First-principles data

Task: estimate the DFT-PBE result for Al$_{12}$Co$_5$Dy$_2$ (R-3m).
Answer: atomic volume 15 A^3/atom

Q: What does optB86b-vdW give for zinc-blende InSb?
A: The bulk modulus B$_0$ is 40 GPa.
In experiments on it, the bulk modulus is 46.9 GPa (298 K, adiabatic).

Q: What does LAK give for spinel MnCr2S4 (Fd-3m) (remark: not the ground state)?
A: The theoretical energy gap is 1.4 eV.

Task: estimate the DFT-PBEsol result for Ga$_2$LiPd (Fm-3m) (+1.6% biaxial strain in the (001) plane) (remark: without LO-TO splitting).
Answer: highest-frequency Γ mode without LO–TO splitting 368 1/cm